wurtzite GaN [P63mc], Ga on N's site, charge +2, spin 1, about C3v symmetry / DD-PBE0 on HSE06 geometries / sum of Ga atomic spin populations: 1.32 electrons / sum of N atomic spin populations: 0.68 electrons
Cu4KSb2 [R-3m], relaxed using the r2SCAN functional / LAK / ballistic conductance per unit area across the (0001) plane: 0.0213 ×10¹⁵ S/m² / ballistic conductance per unit area across the (10-10) plane: 0.423 ×10¹⁵ S/m² / ballistic conductance per unit area across the (11-20) plane: 0.403 ×10¹⁵ S/m² / ballistic conductance per unit area across the (10-11) plane: 0.419 ×10¹⁵ S/m²
the gas-phase dissociative ionization e⁻ + GeH3F → GeH3⁺ + F + 2 e⁻ / r2SCAN-D4//ωB97X-D3(BJ) (remark: not checked against measurements) / thermochemical threshold at 0 K: 13.41 eV
a free-standing (11-20) film of 10 cation layers cut from wurtzite (P63mc) ZnO, with 1 × (3 O replaced by 2 N) on each face per 29 Å² cell / r2SCAN+rVV10 (remark: not checked against measurements) / mean bond length of surface oxygen with 2 cation neighbours: 1.80 Å / mean Bader charge of 2-coordinate oxygen at the surface: -1.14 e
an isolated pair of neutral In and Te atoms, lowest electronic state found, relative to the separate atoms / scalar-relativistic PBE0 (remark: not checked against measurements) / E_int at R = 0.8 Å: 724.9 eV / E_int at R = 0.9 Å: 463.3 eV / E_int at R = 1 Å: 293.6 eV / E_int at R = 1.1 Å: 186.5 eV / E_int at R = 1.2 Å: 119.5 eV / E_int at R = 1.3 Å: 77.46 eV
ReTaSi [Ima2], after r2SCAN structural relaxation, unit cell with c < a < b / PBEsol / vF (Fermi-surface average): 2.60 ×10⁵ m/s
the gas-phase dissociation TaF5(SMe2)⁺ (in loosely held pieces) → TaF4(SMe2)⁺ + F / ωB97M-V//ωB97X-D3(BJ) (remark: not checked against measurements) / ΔE_diss(0 K): 3.37 eV
gas-phase reaction Si(OMe)3(OEt) → SiH(OMe)3 + MeCHO / ωB97M-V//PBE0-D3(BJ) (remark: not checked against measurements) / reaction enthalpy change, ΔH_rxn (298 K): 184.8 kJ mol⁻¹ / reaction Gibbs free energy at 298 K and 1 bar: 130 kJ mol⁻¹ / reaction Gibbs free energy at 500 K and 1 bar: 91 kJ mol⁻¹ / reaction Gibbs free energy at 700 K and 1 bar: 52 kJ mol⁻¹
N on O's site in amorphous In-Ga oxide (In:Ga = 1:5), at an O site originally bonded to Ga at 1.87 Å, Ga at 1.89 Å, In at 2.13 Å, Fermi level at the conduction band minimum, against ½N2 and ½O2 / HSE06 (remark: a learned potential made the glass; not checked against measurements, and a related check on crystals missed; a single hole may be bound too weakly; one site in one model) / energy of formation for charge state 0: 4.57 eV
H3PO4-assisted hydrolysis of the B–O bond in the B2O3 cluster model B(OH)2-OB(OH)2 in aqueous solution, 3 extra explicit H2O, [etchant] = 1 M, associative pathway / PBE0-D3(BJ)/SMD//B3LYP-D4 (remark: this method missed its lab check; the change with temperature is unreliable) / log10(k_Eyring/s⁻¹) per bond at 80 °C with 1 mol/L etchant: 4.8 / log10(k_Eyring/s⁻¹) per bond at 160 °C with 1 mol/L etchant: 4.5
0.25 ML O(hcp)-(2×2)/Ru(0001) + 7.9 Cl(ads) per nm², reaction 1/2 Cl2(g) → Cl(surface), 1.01 nm² surface cell / RPBE//r2SCAN+rVV10 (remark: r2SCAN+rVV10 missed its lab check) / average reaction energy from zero to this coverage: -1.25 eV / average reaction energy from 4.0 per nm² to this coverage: -0.95 eV
one Sn atom on free-standing monolayer h-BN with a divacancy / rev-vdW-DF2 on r2SCAN+rVV10 geometries (remark: not checked against measurements; leaving the opening costs more) / penetration barrier through the sheet from the landing site: 1.44 eV